1. La-Sc-Pt-Zn compound LaScPt2Zn (space group I-4m2, No. 119): rev-vdW-DF2 density of states within about 0.2 eV of the Fermi level 0.732 states/eV per atom
2. AuGeTe4, slab model of the (100) surface, approximately 10 Å thick, indexed in the ordered unit cell, with Se on the outermost Te sites: HSE (remark: doubtful) density of states within about 0.2 eV of the Fermi level 0.373 states/eV per atom
3. MoRuAl4 (space group Cmmm), (100) surface, 9.0 Å film: r²SCAN density of states within about 0.2 eV of the Fermi level 0.819 states/eV per atom
4. Hf6In2N (hafnium indium nitride) (space group P-3m1, No. 164): HISS density of states within about 0.2 eV of the Fermi level 0.599 states/eV per atom
5. BaCu2GaS4 (barium copper gallium sulfide) (space group I-42m, No. 121), (1 0 0) slab, film 9.5 angstroms in thickness: HSE (remark: doubtful: the cell's symmetry or starting geometry may have kept it from a lower structure) density of states within about 0.2 eV of the Fermi level 0.450 states/eV per atom
6. Fe-Co compound Fe4Co3 (space group I4/mmm, No. 139), (1 0 1) slab, film 8.3 angstroms in thickness: GGA-PBEsol density of states within about 0.2 eV of the Fermi level 0.769 states/eV per atom, spin polarisation near the Fermi level -55.99 %, largest spin moment on one atom 2.975 μB
7. Ru-Pt compound RuPt (space group P4/mmm, No. 123), (1 1 0) slab, film 11.4 angstroms in thickness: r²SCAN+rVV10 density of states within about 0.2 eV of the Fermi level 1.394 states/eV per atom
8. DyAl (space group Pm-3m): HSE density of states within about 0.2 eV of the Fermi level 3.089 states/eV per atom, spin polarisation near the Fermi level -91.78 %, largest spin moment on one atom 5.008 μB